First-principles data

- Nb3CS2 in P-3m1, at 12 gigapascals: WC DOS within ~0.4 eV of E_F 0.654 states/eV per atom
- AgSbOTe in P3m1: PBE DOS within ~0.4 eV of E_F 0.403 states/eV per atom